Computed values

Formula & System & Theory & Remark & Optical effective mass of the holes [m_e] & Unscreened plasma energy [eV] \\
\hline
Cd-doped InAlP2 (P-4m2, 1.4×10²¹ cm⁻³, 12.5% of In sites substituted) & atomically ordered alloy, neutral dopants on a regular lattice, r2SCAN cell of the dopant-free crystal, SOC off & DFT-r2SCAN & the same calculation in HSE06 missed its lab check & 0.736 & 1.60 \\
As-site-doped BAs (F-43m) with 5.7×10²⁰ Ge atoms per cm³ (1.56% of that sublattice) & periodic dopants in charge state q = 0, undoped lattice parameters from r2SCAN, w/o SOC & HSE06 on r2SCAN geometries & this method missed its lab check & 0.339 & 1.52 \\
Si3Ge (space group P-4m2) in which Be replaces 6.25% of the Ge atoms (7.5×10²⁰ cm⁻³) & atomically ordered alloy, neutral dopants on a regular lattice, r2SCAN cell of the dopant-free crystal, SOC off & HSE06 on r2SCAN geometries & this method missed its lab check & 0.374 & 2.36 \\
Sb-site-doped AlSb (F-43m) with 2.7×10²⁰ Ge atoms per cm³ (1.56% of that sublattice) & periodically repeated neutral impurity, at the pure host's r2SCAN+rVV10 lattice constants, SOC not included & TASK on r2SCAN geometries & the same calculation in HSE06 missed its lab check & 0.402 & 0.958 \\